| Formula | Symmetry | Method | Remark | Result |
|---|---|---|---|---|
| monoclinic PtV2Te3 | C2/m | r²SCAN+rVV10 | - | largest site-resolved magnetic moment 1.52 Bohr magnetons; volume magnetization μ_0M 0.00 T; modulus of the electron spin polarization P(E_F) 37 %; FM stabilisation energy against the most favourable competing order -173 meV per magnetic atom |
| Ba3Y2Ir2O12 | Pn-3m | r2SCAN meta-GGA | the magnetic order is undecided | largest site-resolved magnetic moment 1.11 Bohr magnetons; volume magnetization μ_0M 0.00 T |
| Li3Sc5Ga3H5 | Imm2 | r2SCAN meta-GGA | - | largest site-resolved magnetic moment 0.08 Bohr magnetons; volume magnetization μ_0M 0.00 T; modulus of the electron spin polarization P(E_F) 8 %; FM stabilisation energy against the most favourable competing order 9 meV per magnetic atom |
| rhombohedral Ni2O3 | R-3c | r²SCAN+U | - | largest site-resolved magnetic moment 1.17 Bohr magnetons; volume magnetization μ_0M 0.51 T; modulus of the electron spin polarization P(E_F) 100 %; FM stabilisation energy against the most favourable competing order 47 meV per magnetic atom |
| monoclinic BiCoMn2O6 | Pc | r²SCAN+U+rVV10 | - | largest site-resolved magnetic moment 3.38 Bohr magnetons; volume magnetization μ_0M 0.00 T; FM stabilisation energy against the most favourable competing order -14 meV per magnetic atom |
| Al2NbO5 | P-1 | r2SCAN meta-GGA | - | largest site-resolved magnetic moment 0.42 Bohr magnetons; volume magnetization μ_0M 0.00 T; FM stabilisation energy against the most favourable competing order -7 meV per magnetic atom |
| monoclinic CuTaF8 | P2/c | r²SCAN+rVV10 | the magnetic order is undecided | largest site-resolved magnetic moment 1.21 Bohr magnetons; volume magnetization μ_0M 0.18 T; FM stabilisation energy against the most favourable competing order 0.0 meV per magnetic atom |
| KFeO(CO3) | Pnma | r²SCAN+U | - | largest site-resolved magnetic moment 3.76 Bohr magnetons; volume magnetization μ_0M 0.00 T; FM stabilisation energy against the most favourable competing order -130.6 meV per magnetic atom |